Calculated properties

Formula; Space group; Functional; Surface energy weighted by Wulff facet area fractions [J/m2]; Proportion of the equilibrium particle surface occupied by the dominant facet type [%]; Equilibrium crystal shape (ECS) flatness; Degree of elongation of the equilibrium particle shape; Sphericity of the equilibrium crystal shape; Nanoparticle formation energy (size 5 nm) [eV/atom]
CsCaCo4P4; P4/mmm; GGA-PBEsol; 0.66; 59; 3.561; 1; 0.73; -0.657
YRu2CP; Cmcm; r2SCAN+rVV10; 2.08; 56; 1.01; 1.31; 0.92; -0.545